DFT results

Within RPBE, Ti4Fe5Sb4 (space group P-43m) (compare: mixture) is found to have a band gap in RPBE of 0.00 eV. NiGe2O6 (space group Pnma) was studied in r2SCAN, where its formation energy equals -1.49 eV/atom. Cu2SiS3 (space group Cmc21) was studied in r2SCAN+rVV10, where its density equals 4.04 g/cm³ and its cohesive energy equals 4.26 eV/atom. In the lab, Cu2SiS3 (Cmc21) shows a density of 3.81 g/cm³ (high-temperature form). Within r2SCAN+rVV10, Cd2(C4H3O2N2)2(C2O4)·2H2O (space group P21/c) is found to have a depth of the self-trapped hole's level of 1.36 eV and a hole self-trapping energy of 0.64 eV.